DFT results

We ran r2SCAN with independent particles and HSE06's gap on Ge₆N₁₁Y₃ (#100) and found that its Abbe number Vd is 26.0, its polarization anisotropy of the absorption onset is 0.08 eV, its ε∞ (IPA) is 4.98, its theoretical maximum solar cell efficiency for a film 500 nm thick is 0.0 % and its optical absorption coefficient α at 589 nm is 0.00 per μm.